DFT results

We ran r2SCAN on As2 Cs3 F9 in No. 164 and found that its average partial charge on cesium by Bader partitioning is 0.94 e, its average partial charge on arsenic by Bader partitioning is 2.05 e and its average partial charge on fluorine by Bader partitioning is -0.77 e.
We ran r2SCAN+rVV10 on La1 Se4 Y3 in No. 221 and found that its average partial charge on lanthanum by Bader partitioning is 1.50 e, its average partial charge on yttrium by Bader partitioning is 1.69 e and its average partial charge on selenium by Bader partitioning is -1.64 e.
When rubidium uranate in No. 139 is calculated with r2SCAN, the average partial charge on rubidium by Bader partitioning is 0.86 e, the average partial charge on uranium by Bader partitioning is 2.96 e and the average partial charge on oxygen by Bader partitioning is -1.17 e.
When Ba2 Bi1 O11 V3 in No. 14 is calculated with r2SCAN, the average partial charge on barium by Bader partitioning is 1.69 e, the average partial charge on bismuth by Bader partitioning is 2.09 e, the average partial charge on vanadium by Bader partitioning is 2.23 e and the average partial charge on oxygen by Bader partitioning is -1.11 e.
We ran r2SCAN+U on Cu3 F12 Ni1 Rb2 in No. 5 and found that its average partial charge on rubidium by Bader partitioning is 0.94 e, its average partial charge on copper by Bader partitioning is 1.67 e, its average partial charge on nickel by Bader partitioning is 1.54 e and its average partial charge on fluorine by Bader partitioning is -0.70 e.
We ran r2SCAN on Ag1 Cr5 S8 in No. 11 and found that its average partial charge on silver by Bader partitioning is 0.51 e, its average partial charge on chromium by Bader partitioning is 1.39 e and its average partial charge on sulfur by Bader partitioning is -0.93 e.
When clinopyroxene zinc metasilicate is calculated with r2SCAN, the average partial charge on zinc by Bader partitioning is 1.39 e, the average partial charge on silicon by Bader partitioning is 3.33 e and the average partial charge on oxygen by Bader partitioning is -1.58 e.
We ran r2SCAN on Ca3Sn2N2 in I4/mmm and found that its average partial charge on calcium by Bader partitioning is 1.41 e, its average partial charge on tin by Bader partitioning is -0.37 e and its average partial charge on nitrogen by Bader partitioning is -1.74 e.
When Al1 Ni1 Pd1 in No. 129 is calculated with r2SCAN, the average partial charge on nickel by Bader partitioning is -0.86 e, the average partial charge on palladium by Bader partitioning is -1.06 e and the average partial charge on aluminum by Bader partitioning is 1.92 e.
When C1 Cr2 Hf1 P1 in No. 63 is calculated with r2SCAN, the average partial charge on hafnium by Bader partitioning is 1.93 e, the average partial charge on chromium by Bader partitioning is 0.71 e, the average partial charge on carbon by Bader partitioning is -1.84 e and the average partial charge on phosphorus by Bader partitioning is -1.51 e.
When Ca1 O8 Pa1 V2 in No. 119 is calculated with r2SCAN, the average partial charge on calcium by Bader partitioning is 1.64 e, the average partial charge on protactinium by Bader partitioning is 2.99 e, the average partial charge on vanadium by Bader partitioning is 2.20 e and the average partial charge on oxygen by Bader partitioning is -1.13 e.
When ZrRu2P2 in I4/mmm is calculated with r2SCAN, the average partial charge on zirconium by Bader partitioning is 1.73 e, the average partial charge on ruthenium by Bader partitioning is -0.36 e and the average partial charge on phosphorus by Bader partitioning is -0.51 e.